Calculated properties

Q: What does PBEsol give for the coincidence interface of Cu(111) with N-terminated wurtzite AlN(000-1) (13:9 surface unit cells, twist angle 13.9°, in-plane strain in AlN of -2.2% and -2.2%) (remark: the same calculation in r2SCAN missed its lab check; an idealized interface; the clean interface may be only metastable)?
A: The work of adhesion is 3.56 J/m² and the work of separation (each face keeping its interfacial atoms) is 4.32 J/m².

Task: estimate the ωB97M-V//ωB97X-D3(BJ) result for gaseous GaMe(nBu)⁻ (anion of: butyl(methyl)gallium).
Answer: ground-state spin multiplicity 1

Task: estimate the PBEsol result for Ga on Ni's site next to a vacancy of Ni in MnP-type NiSi (space group Pnma) (in the lowest form on its migration path) (remark: a rival form or path lies close; not checked against measurements).
Answer: relaxation volume 1.7 Å³

Task: estimate the PBE0-D3(BJ)//ωB97X-D3(BJ) result for the gas-phase dissociative electron attachment e⁻ + SiHF2Br → SiHF2 + Br⁻ (remark: not checked against measurements).
Answer: thermochemical threshold energy at 0 K 0.88 eV

Q: What does RPBE//rev-vdW-DF2 give for scission of surface-bound Al(CH3)Cl into surface-bound AlCl and CH3 on Co(0001) (remark: no saddle, as the path falls straight to the products)?
A: The energy of the proposed path's top above the adsorbed reactant is 0.42 eV.

Q: What does RPBE//rev-vdW-DF2 give for the reaction OH* → H* + O* on Mo/N-terminated β-Mo2N(001)?
A: The activation barrier from the adsorbed reactant is 0.85 eV.

Task: estimate the CCSD(T) with measured sublimation enthalpies and rev-vdW-DF2's formation energy of the solid result for the reaction 13 Al(CH3CH(CH2)CH3)3(g) + 3 TiF4(g) → Ti3Al(s) + 12 Al(CH3CH(CH2)CH3)2F(g) + 15/2 CH3CH(CH3)CH3(g) + 15/2 CH3C(CH2)CH3(g).
Answer: reaction enthalpy at 298 K -2.96 eV

Task: estimate the r2SCAN+rVV10 result for the band of the bend of OH bonded to Ru and Si (one mode per cell) at the reacting site after the step O-H* + Ru(EtCp)(dmpd) → O-Ru(EtCp)* + Hdmpd (dmpd = 2,4-dimethylpentadienyl) on alpha-cristobalite SiO2 (101) surface carrying 4.9 × 10¹⁴ single silanols/cm² (in-plane cell area of 1.6 nm²) (remark: such values missed their lab check in r2SCAN+rVV10; the product may have lower forms).
Answer: harmonic wavenumber 968 cm-1

Task: estimate the r2SCAN-D4//ωB97X-D3(BJ) result for the gas-phase dissociative ionization e⁻ + AlH(OtBu) → Al(OtBu) + H⁺ + 2 e⁻ (remark: not checked against measurements).
Answer: thermochemical threshold energy at 0 K 15.26 eV

Task: estimate the r2SCAN result for an H atom (of a hydroxyl; nearest O at 0.974 and 2.27 Å; its O has In at 2.23 Å (which has 5 O), In at 2.28 Å (6 O), In at 2.52 Å (6 O)) at interstitial H (charge +1; as a hydroxyl; nearest metals In at 2.4 Å, In at 2.6 Å, Ga at 2.9 Å, In at 3.0 Å and Ga at 3.1 Å) in InGaZnO4 with an amorphous structure (remark: such values missed their lab check, which had only other elements; a learned potential made the glass).
Answer: quadrupole coupling C_Q of ²H 0.277 MHz and field-gradient asymmetry η 0.08

Q: What does HSE06 on r2SCAN geometries give for an O atom (bonded to 1 Ga and 3 Zn; 3.48 Å from the defect) at interstitial H (charge -1; as a hydroxyl; nearest metals Ga at 2.3 Å, In at 2.7 Å, In at 2.7 Å, Zn at 3.1 Å and In at 3.2 Å) in non-crystalline In–Ga–Zn oxide with [In]:[Ga]:[Zn] = 3:1:2 (remark: such values missed their lab check; a learned potential made the glass; metals trap two of the electrons, and in HSE06 such forms are almost never as stable as charge +1; includes a lasting rearrangement of the glass; the sign means little, as η is near 1)?
A: The quadrupole coupling C_Q of ¹⁷O is -3.66 MHz.

Task: estimate the HSE06 on r2SCAN geometries result for an O atom (bonded to 1 In, 1 Ga and 2 Zn; 2.98 Å from the defect) at interstitial H (charge -1; as H on metal; nearest metals Zn at 1.7 Å, In at 2.0 Å, In at 2.6 Å, Zn at 3.0 Å and Ga at 3.1 Å) in non-crystalline In–Ga–Zn oxide with [In]:[Ga]:[Zn] = 5:1:6 (remark: such values missed their lab check; a learned potential made the glass; usually not the lowest form at this charge).
Answer: quadrupole coupling C_Q of ¹⁷O 3.89 MHz

Task: estimate the HSE06 ΔSCF on r2SCAN+rVV10 geometries result for an O atom (in C5MoO5; bonded to C; O-C 1.14 Å) of reacted Mo(CO)6 (split into C5MoO5 (on Si) and CO (on Si)) on bare Si(100), with buckled dimers (p(2×2)) (coverage 0.85 per nm²) (remark: its lab check passed, but had no case like this; other products may be lower; less sure, as electrons probably drifted into a level that the hole pulls down).
Answer: core-level O 1s binding energy (from the vacuum level of the adsorbate-free surface, calibrated to one measured line) 538.79 eV

Q: What does LAK give for orthorhombic BaPd (space group Cmcm, #63) (r2SCAN-relaxed structure, a < c < b)?
A: The ballistic conductance per area (across the (111) plane) is 0.0823 ×10¹⁵ S/m².

Task: estimate the PW6B95-D3(BJ)//ωB97X-D3(BJ) result for the gas-phase reaction Rh(CH2CHCH2)(CO)2 + HCl → RhCl(CO)2 + CH3CHCH2 (remark: the same calculation in ωB97M-V missed its lab check on activation energies; a lower saddle may exist).
Answer: activation enthalpy at 298 K (from separated reactants, singlet path) 68.4 kJ/mol

Task: estimate the PBEsol result for the 8-formula-unit SrTiO3 perovskite supercell with 3 Ca substituted for Sr (one quasi-random cell, stress-free, space group Pm, pseudocubic axes a ≤ b ≤ c, single domain at 0 K and fixed strain) (remark: the same calculation in r2SCAN+rVV10 missed its lab check; the perovskite cell's tilts and polarity may come from its cation order; a very soft mode makes the permittivity uncertain along one axis; the cell is polar, so this may be a frozen ferroelectric's response; omits the quantum motion that keeps real SrTiO3 non-polar).
Answer: lowest principal static permittivity 85.9, middle principal static permittivity 192 and highest principal static permittivity 700